Within DFT-HSE06, Tl2PdHgCl6 (C2/m) is found to have a lattice constant a of 11.82 Å, a unit cell dimension b of 7.019 Å, a unit-cell parameter c of 8.326 Å, a density of 4.907 g/cm³, an average distance from each atom to its closest neighbor of 2.479 Å and a lattice parameter β (conventional cell) of 114.5 degrees. Within SevenNet-l3i5 (machine-learned potential), Sr3In2P4 (Pnnm) is found to have a volume per atom of 27.5 Å³/atom. Within DFT-HSE06, BaCo2O3 (P2/m) is found to have a volume per atom of 14.7 Å³/atom. A neutral W antisite on the Si site (W_{Si}) (site 1 of 2) in WTi2Si2C5 (R3m) (40-atom supercell) was studied in DFT-r2SCAN, where its average outward relaxation of the first-neighbor shell around the defect equals 0.049 Å and its maximum host-atom displacement equals 0.086 Å. a scheelite lutetium vanadate(101) slab (9.0 Å thick film) was studied in DFT-r2SCAN, where its γ_surf equals 1.12 J m-2. a Fe8Al2Si(001) slab (C2/m) (10.6 Å thick film) was studied in DFT-PBEsol, where its average distance from each atom to its closest neighbor equals 2.340 Å, its geometric slab thickness excluding atomic radii equals 9.670 Å and its separation of the closest pair of atoms equals 2.277 Å. Ti2IrGe2 (C2/m) was studied in r2SCAN+SOC, where its computed energy band gap equals 0.00 eV. Within DFT-PBEsol, a thin film exposing the (010) face of WPt3Ni (about 14 Å thick, orientation given in the ordered crystal's axes, with iridium in place of the outermost platinum) is found to have an E_vac − E_F of 5.13 eV.